DFT results

We ran r2SCAN meta-GGA on cubic rubidium hexaiodotellurate (No. 225) and found that its calculated density is 4.31 g/cm3, its decomposition energy (negative if stable) is 10 meV per atom and its cohesive energy Ec is 2.14 eV atom⁻¹.

When orthorhombic Gd4P2Se3 (No. 71) is calculated with DFT (PBE), the calculated density is 6.30 g/cm3, the decomposition energy (negative if stable) is 21 meV per atom and the cohesive energy Ec is 5.04 eV atom⁻¹.